First-principles data

When monoclinic Ca2Ag7Al3 (P2/m) is calculated with r2SCAN, the E_f is -0.25 eV/atom.
We ran r2SCAN on tetragonal ZrFeCoGe2 (I-4m2) and found that its first-neighbor distance r(Co–Ge) is 2.38 angstrom, its first-neighbor distance r(Fe–Ge) is 2.38 angstrom and its first-neighbor distance r(Zr–Ge) is 2.92 angstrom.